Within PBE+D3, Cd substituting for Al in In2Ga3AlN6 in P3m1 (1 in 4) (remark: doubtful: a missing or small moment may come from starting with too little spin, or none) is found to have a net spin moment of the cell of 0.000 μB and a largest spin moment on one atom of 0.000 μB.
Fe$_3$CoPdNi in Amm2, no. 38 was studied in MACE-MPA-0 (machine-learned potential), where its shear modulus (Hill average) equals 63.38 GPa, its Young's modulus (Hill average) equals 167.8 GPa, its Poisson's ratio (Hill average) equals 0.324, its longitudinal speed of sound in a polycrystal equals 5.259 km/s, its transverse speed of sound in a polycrystal equals 2.686 km/s and its elastic Debye temperature equals 387.7 K.
Within r²SCAN+rVV10, $\mathrm{Se_{Sb}}$ (3-fold site) in InB$_3$P$_2$Sb$_2$ in Pm, no. 6 (25% Se) is found to have a density of states within about 0.4 eV of the Fermi level of 0.224 states/eV per atom.
Within DFT-PBE, Si$_5$C$_3$Sn$_2$ in Cm, no. 8 is found to have a calculated band gap of 0.00 eV.
$\mathrm{P_{Ge}}$ (site 2 of 2) in R8 germanium (1 in 32) was studied in r²SCAN+SOC, where its density of states within about 0.4 eV of the Fermi level equals 0.166 states/eV per atom.
Within HSE06@PBE, a (10-10) film of MgO (about 14 Å thick) is found to have a calculated smallest direct gap of 4.632 eV.
ordered TiSi$_{0.5}$Ge$_{0.5}$ in Pmmm, no. 47 was studied in DFT-PBEsol, where its lattice constant a equals 3.635 Å, its lattice constant b equals 3.761 Å, its lattice constant c equals 4.349 Å, its density equals 5.487 g/cm³, its mean distance to the nearest neighbour equals 2.615 Å and its mean distance from Ti to its 12 nearest neighbours equals 2.775 Å.
$\mathrm{Co_{Cu}}$ in AgCu$_2$Al in Cmmm, no. 65 (1 in 16) was studied in DFT-PBE, where its density of states within about 0.4 eV of the Fermi level equals 0.342 states/eV per atom, its spin polarisation near the Fermi level equals -11.25 %, its net spin moment of the cell equals 0.785 μB and its largest spin moment on one atom equals 0.816 μB.
Within PET-MAD-S 1.6 (machine-learned potential), ordered GaP$_{0.2}$As$_{0.8}$ in R3m, no. 160 is found to have a formation energy of -0.45 eV/atom.
Neutral $\mathrm{Nb_{Ti}}$ (site 2 of 2) in Ti$_4$NbN$_5$ in R$\bar{3}$m, no. 166 (40-atom cell, from the pure elements) was studied in DFT (r2SCAN) (remark: doubtful: it includes the strain energy of another functional's geometry), where its formation energy equals 1.67 eV.
Within DFT-PBEsol, a Mn$_3$Ir(0001) slab in P6$_3$/mmc, no. 194 (6.0 Å film) (remark: doubtful) is found to have a density of states within about 0.2 eV of the Fermi level of 1.662 states/eV per atom.
Within DFT-PBEsol, CdSnPbCl6 in P312 (remark: doubtful) is found to have a mean electronic relative permittivity of 4.676 and a long-wavelength refractive index (mean over directions) of 2.162.
Experimentally, bulk MgSe (zinc blende, F-43m) has a band gap of 4.05 eV (300 K). a zinc-blende magnesium selenide(110) slab in F$\bar{4}$3m, no. 216 (4.2 Å film) was studied in PW91, where its calculated smallest direct gap equals 3.137 eV.
a HfMoP$_2$(010) slab in Imm2, no. 44 (3.4 Å film) was studied in DFT-PBEsol (remark: doubtful: it includes the strain energy of another functional's geometry), where its surface energy equals 2.19 J/m2.
a NiAg(110) slab in Pm$\bar{3}$m, no. 221 (12.7 Å film) was studied in MACE-MPA-0 (machine-learned potential), where its surface energy equals 0.90 J/m2.
Within DFT (r2SCAN), $\mathrm{Si_{P}}$ (site 1 of 2) in ordered AlP$_{0.4}$As$_{0.4}$Sb$_{0.2}$ in Imm2, no. 44 (1 in 6) is found to have a lattice constant a of 4.001 Å, a lattice constant b of 4.010 Å, a lattice constant c of 28.98 Å, a mean distance from the doped site to its 4 nearest neighbours of 2.418 Å and a change in volume per atom of 0.771 %.